Simulation summary

* adsorbate-free Co(0001), surface Co atom (bonded to 9 Co, and to S of the adsorbate; 0.1 Å above the adsorbate-free surface's top heavy atom; one of 2 alike) beside intact adsorbed PhSH, areal coverage of 1.19 per square nanometer: PBEsol ΔSCF on r2SCAN+rVV10 geometries (remark: its lab check passed, but had no case like this; its calibration, in a metal, may not carry over; at best metastable, as a reacted form is lower; about the mean of a spin-split line) core-level Co 2p3/2 binding energy (from the Fermi level, calibrated to one measured line) 778.22 eV